Simulation summary

LDA predicts that Cd<sub>Cu</sub> in La<sub>2</sub>Cu<sub>2</sub>O<sub>5</sub> (Pbam) (sublattice concentration 1/8) has an average DOS within approximately ±0.4 eV of the Fermi level of 0.224 states/eV per atom.
PBEsol predicts that Ga substituting for Si (site 1 of 2) in HfWSi2C4 (P3m1) (1 in 8) has an energy of substitution of 1.5 eV.
sX-LDA predicts that LiAgCuPS<sub>4</sub> (Aem2) (remark: doubtful: it includes the strain energy of another functional's geometry) has a formation energy referenced to the Aem2 phases of Ag<sub>2</sub>CuPS<sub>4</sub> and Li<sub>2</sub>CuPS<sub>4</sub> of 9.803 meV per atom.
MACE-MPA-0 (machine-learned potential) predicts that Ta<sub>Nb</sub> in Y<sub>2</sub>NbIr<sub>3</sub> (P6<sub>3</sub>/mmc) (sublattice concentration 1/6) has an energy of substitution of -0.1 eV.
HSE06 gives Bi<sub>2</sub>S<sub>3</sub> (bismuth trisulfide) (P-1) a calculated largest spacing between adjacent energy levels near the Fermi level of 1.216 eV and a calculated occupied-unoccupied gap of 1.216 eV. As measured, Bi2S3 (orthorhombic, Pnma) has a band gap of 1.3 eV.
HSE06 predicts that BaSn<sub>2</sub>Ge (I-42m) has a bulk modulus B of 38 GPa.
PBEsol predicts that a Ru<sub>3</sub>Rh<sub>2</sub>CoAl<sub>6</sub>(001) slab (Immm) (18.8 Å thin film) has an average DOS within approximately ±0.2 eV of the Fermi level of 0.462 states/eV per atom.
r2SCAN gives the (11-20) surface of KScSe2 (R3m) (13.8 Å film) a calculated minimum direct band gap of 1.817 eV.
HSE06 predicts that neutral v<sub>Pb</sub> in PbCdSn<sub>2</sub>Te<sub>4</sub> (P2/m) (32-atom simulation cell, with respect to the elemental phases) (remark: doubtful: it includes the strain energy of another functional's geometry) has a defect formation enthalpy ΔH<sub>f</sub> of 1.4 eV.
LDA gives YAl2InN4 (C2/m) a calculated band gap E<sub>g</sub> of 1.8 eV.
HSE06 gives a V<sub>3</sub>Mo<sub>2</sub>Ru(110) slab (P4/mmm) (6.4 Å thin film) a work function of 4.8 eV.
r2SCAN+SOC predicts that an Ag<sub>7</sub>Cu<sub>3</sub>(110) slab (P4mm) (4.0 Å thin film) has an average DOS within approximately ±0.2 eV of the Fermi level of 0.314 states/eV per atom.